DFT results

Li5NaO6 (Cm); r²SCAN+D3(BJ); reciprocal of the direction-averaged inverse hole effective mass: 2.983 m_0
AsB5N2P2 (Imm2); r2SCAN; reciprocal of the direction-averaged inverse hole effective mass: 0.293 m_0